Calculations on a surface Si atom (bonded to 3 Si, and to C of the adsorbate; 0.3 Å below the adsorbate-free surface's top heavy atom) beside intact adsorbed acetylacetone (enol) on Si(100)-p(2×2) (clean, buckled dimers) (coverage 0.85 per nm²) with PBEsol ΔSCF on r2SCAN+rVV10 geometries (remark: at best metastable, as a reacted form is lower) yield a Si 2p3/2 binding energy (referenced to the vacuum level of the adsorbate-free surface, calibrated to one measured line) of 104.35 eV and a Si 2p3/2 binding energy shift relative to the substrate peak of 0.01 eV.